YNi3Cu2 in #191 (+1.5% equibiaxial strain in (0001), other strain components zero) was studied in HSE12s+SOC, where its computed energy gap equals 0.00 eV.

Within SCAN+rVV10, Sn2TiSiO6 in #146 is found to have a harmonic mean of the directional hole effective masses of 0.434 m_0.

BaSrGe in #216 was studied in PBEsol, where its atomic volume equals 38.9 Å³/atom.

ReRh2 in Cmcm was studied in r2SCAN+rVV10, where its ΔE_f equals -0.20 eV/atom.

Within revM06, ZrHgSe2 in #166 is found to have a computed energy gap of 2.09 eV.

Within PET-OMAD-S (machine-learned potential), MgBePb2P4 in #82 is found to have a Hill shear modulus of 27.06 GPa, a Young's modulus E in the Hill approximation of 70.47 GPa, an elastic stiffness c11 of 78.80 GPa, an elastic stiffness c12 of 48.00 GPa, an elastic stiffness c13 of 47.44 GPa and an elastic stiffness c33 of 92.02 GPa.

Mg3Y6CuNi2 in #65 was studied in PBEsol, where its ΔE_f equals -0.21 eV/atom.

InAlPSb in #160 ((0001) in-plane biaxial strain of -1.2%) was studied in PET-MAD-S 1.6 (machine-learned potential), where its strain energy E_s equals 2.548 meV per atom and its mean in-plane stress (negative in compression) equals -1.281 GPa.

Within PBEsol, Ba3SrCd2S6 in Cm is found to have a lowest zone-center optical phonon frequency (negative if imaginary) of 50.24 1/cm, a mean electronic dielectric constant ε_∞ of 5.926 and a zero-frequency electronic refractive index (directional average) of 2.434.

Within HSE06+BSE, Ba3HfZrTiO9 in #156 (+2% equibiaxial strain in (0001), other strain components zero) is found to have a binding energy E_bind of the lowest momentum-direct exciton of 0.797 eV and a real part of the complex refractive index at 589 nm with excitonic effects of 2.240.

Within PBEsol, Rb3TaTeSePo2 in #8 (remark: doubtful) is found to have a static ε_r of 8.6.

Within PBEsol, MgZnSe2 in #160 is found to have a static ε_r of 8.9.

Within HSE06, Mg6SO3Se2 in #1 is found to have a computed energy gap of 2.72 eV.

Ba2SeH2 in #139 was studied in r2SCAN+D3(BJ), where its static ε_r equals 12.3.

Within SevenNet-l3i5 (machine-learned potential), ScZrRh2 in Fm-3m is found to have a Hill shear modulus of 14.65 GPa, a Young's modulus E in the Hill approximation of 42.60 GPa, an elastic stiffness c11 of 158.5 GPa, an elastic stiffness c12 of 152.8 GPa, an elastic stiffness c44 of 36.37 GPa and a Poisson's ratio from the Hill-averaged bulk and shear moduli of 0.454.

CdHgZn2Se4 in #156 was studied in Stillinger-Weber (force field), where its lowest zone-center optical phonon frequency (negative if imaginary) equals 41.19 1/cm.